Calculated properties

Ta4Nb2C5 (space group C2/m, No. 12); r2SCAN meta-GGA; cell parameter a 5.458 Å; unit-cell parameter b 9.445 Å; unit cell dimension c 5.451 Å; mass density 12.16 g/cm^3; average nearest-neighbor distance 2.147 Å; interaxial angle β in the conventional cell 109.5 degrees
FePd2Ni6 (space group C2/m, No. 12); r2SCAN meta-GGA; atomic volume 12 Å³ per atom
Sc2InS (space group R-3m, No. 166), (11-20) face, thickness t = 7.1 Å; GGA-PBEsol; γ_surf 1.3 J/m^2
MnGaGe (space group P4/nmm), Zr substituting for Mn, 25% Zr; r2SCAN meta-GGA; density of states N(E) averaged over approximately EF ± 0.4 eV 0.440 states/eV per atom; spin polarization near the Fermi level -16.20 %; total spin moment ms of the cell 10.01 Bohr magnetons; highest spin magnetic moment among all atomic sites 3.699 Bohr magnetons
PbCd2ZnSe4 (space group Cm, No. 8), (010) face, thickness t = 6.4 Å; N12 (remark: doubtful: it includes the strain energy of another functional's geometry); γ_surf 0.1 J/m^2
Ni2CoCu5Al8 (space group Amm2, No. 38); r2SCAN meta-GGA; mass density 5.976 g/cm^3; average nearest-neighbor distance 2.493 Å; cell parameter a 5.864 Å; unit-cell parameter b 5.818 Å; unit cell dimension c 11.57 Å; average nearest-neighbor distance around Cu (CN = 8) 2.538 Å
TlTe (space group C2/c, No. 15); r2SCAN+SOC (remark: doubtful); density of states N(E) averaged over approximately EF ± 0.4 eV 0.297 states/eV per atom
HfTi4Se8Te2 (space group P-3m1, No. 164), substitutional Al impurity at the Ti site (Al_Ti) (site 1 of 2), on 1 of 12 sublattice sites; BEEF-vdW (remark: doubtful: it includes the strain energy of another functional's geometry); energy of substitution 1.7 eV
CaMn2As2 (space group P-3m1, No. 164), substitutional Si impurity at the As site (Si_As), on 1 of 12 sublattice sites; HSE06 hybrid DFT (remark: doubtful); total spin moment ms of the cell 0.000 Bohr magnetons; highest spin magnetic moment among all atomic sites 4.320 Bohr magnetons
FrNa2LiCu2P2 (space group C2/m); r2SCAN meta-GGA; atomic volume 24 Å³ per atom
Cd2Hg4STe5 (space group P3m1, No. 156), neutral vacancy on the Te sublattice (V_Te) (site 1 of 5), supercell size: 36 atoms, reference: pure elements; r2SCAN meta-GGA (remark: doubtful: the cell, or its vacuum, may be too small for this result); ΔEf 1.3 eV
SiO2 (space group Cmc2_1, No. 36), substitutional H impurity at the O site (H_O) (site 2 of 5), on 1 of 16 sublattice sites; TM; total spin moment ms of the cell 1 Bohr magnetons; highest spin magnetic moment among all atomic sites 0.201 Bohr magnetons
Cu3BiS4 (space group Pmn21); GGA-PBEsol; lowest zone-center optical phonon frequency (negative if imaginary) 28.51 1/cm
Pt5SnSb (space group P4/mmm, No. 123), substitutional Cd impurity at the Sb site (Cd_Sb), on 1 of 4 sublattice sites; SevenNet-0 (machine-learned potential); energy of substitution 0.7 eV
CaRhAsF (space group P4/nmm, No. 129); PET-MAD-S 1.6 (machine-learned potential); E_form -2.2 eV/atom
Mo2CoNi2Si4 (space group P-3m1, No. 164), (10-10) face, thickness t = 13.0 Å; HSE06 hybrid DFT (remark: doubtful: it includes the strain energy of another functional's geometry); γ_surf 1.8 J/m^2
Cs2ZnSnTe4 (space group I-42m, No. 121); GGA-PBEsol (remark: without LO-TO splitting); highest-frequency Γ mode without LO–TO splitting 196 1/cm
TiSnS4 (space group P21/c), (001) surface, 9.1 Å film; r2SCAN meta-GGA; theoretical E_gap 0.4 eV
Ba2AuAg3Sn4 (space group C222, No. 21), substitutional Cs impurity at the Ba site (Cs_Ba), on 1 of 6 sublattice sites; GAM (remark: doubtful: it includes the strain energy of another functional's geometry); energy of substitution 1.5 eV
Y3NiGa3Sn2 (space group P-62m, No. 189), (10-10) face, thickness t = 12.4 Å; r2SCAN meta-GGA; average nearest-neighbor distance 2.713 Å; film thickness (nucleus to nucleus) 10.66 Å; min. internuclear distance 2.553 Å
La3Pt4 (space group R-3, No. 148), substitutional Lu impurity at the La site (Lu_La), on 1 of 12 sublattice sites; r2SCAN meta-GGA; cell parameter a 13.84 Å; unit cell dimension c 5.817 Å; average of the 10 shortest interatomic distances from the doping site 3.078 Å; change in average atomic volume -1.448 %
NiV2Se4 (space group C2/m, No. 12), (010) face, thickness t = 6.7 Å; DFT-LDA (remark: doubtful: it includes the strain energy of another functional's geometry); γ_surf 0.8 J/m^2
Ti3Cr3CN5 (space group P3m1, No. 156), neutral vacancy on the Cr sublattice (V_Cr) (site 1 of 3), 48 atoms/cell; GGA-PBEsol (remark: not the ground state; doubtful); density of states N(E) averaged over approximately EF ± 0.4 eV 0.527 states/eV per atom; spin polarization near the Fermi level 23.81 %; total spin moment ms of the cell 14.67 Bohr magnetons; highest spin magnetic moment among all atomic sites 2.111 Bohr magnetons
ZrRu3C (space group Pm-3m); DFT-LDA; density of states N(E) averaged over approximately EF ± 0.4 eV 0.346 states/eV per atom